Calculations on ordered Ag2FeSnSe3.5S0.5 in Pm with TM (remark: not the ground state) yield a maximum atom-resolved spin moment of 3.187 μ_B.
Calculations on F4 Mg1 Mn1(001) in C2/c (5.5 Å slab) with DFT (PBEsol) yield a maximum atom-resolved spin moment of 4.269 μ_B.
Calculations on C2 N3 Ti2 W3 in P3m1 with DFT (r2SCAN) (remark: doubtful) yield a maximum atom-resolved spin moment of 0.533 μ_B.
Calculations on Co1 Pt3(110) in Pmmm (4.4 Å slab) with DFT (PBEsol) yield a maximum atom-resolved spin moment of 2.100 μ_B.
With hybrid DFT (HSE06), we obtain for Fe4 Ni1 Pd4 in I4/mmm a maximum atom-resolved spin moment of 3.334 μ_B.
Calculations on Mn1 O5 Si1 Zn1 in P-1 with r2SCAN+rVV10 (remark: not the ground state) yield a maximum atom-resolved spin moment of 2.634 μ_B.
Calculations on the Te_Br defect in Ba2 Br1 F2 I1 in P4mm (1 in every 4 substituted) with N12 (remark: doubtful: differences from other cells or methods may come from unequal k-meshes, smearings or other settings) yield a maximum atom-resolved spin moment of 0.374 μ_B.
With HSE03, we obtain for Cs2 F4 V1(100) in I4/mmm (6.3 Å slab) (remark: not the ground state) a maximum atom-resolved spin moment of 2.440 μ_B.
Calculations on O7 P2 V1 in P1 with v2-sregTM yield a maximum atom-resolved spin moment of 0.980 μ_B.
With r2SCAN+rVV10, we obtain for NiGaAlO4 in Imma (remark: not the ground state) a maximum atom-resolved spin moment of 1.658 μ_B.
With PBEsol+SOC, we obtain for K1 O3 Pd1 Sm1 in C2/m a maximum atom-resolved spin moment of 4.993 μ_B and a maximum on-site orbital magnetic moment (absolute value) of 2.006 μ_B.
With HISS, we obtain for Co1 Cu1 F6 in C2/m a maximum atom-resolved spin moment of 3.323 μ_B.